Simulation summary

zinc-blende GaP (space group F-43m), Ge on P's site, charge -1, atom: P with 4 Ga at 2.34 to 2.37 Å, 3.9 Å from the defect
functional: HSE06 ΔSCF on r²SCAN geometries
remark: such values missed their lab check, which had only other elements; one k-point can split like atoms by about 0.3 eV
P 2p core-electron binding energy shift (ΔCEBE) relative to the pristine lattice: -0.34 eV

the reaction RhCl(CO)2* → RhCl(CO)* + CO* on Si-terminated MnP-type RhSi(011) (axes b < a < c) precovered with 12.6 H per nm², 1.58 nm² cell
functional: harmonic transition-state theory on rev-vdW-DF2
remark: this method missed its lab check on clean surfaces' barriers; the barrier may be too high, as the path starts above the reactants' lowest state; the saddle has no imaginary mode on a rigid slab; the layer rearranges into a higher form than its reference, and a lower one may exist; may be too fast, as any rise to the separated fragments isn't counted
log10 of the reactive sticking coefficient at 300 °C, neglecting site blocking by the layer: 0.0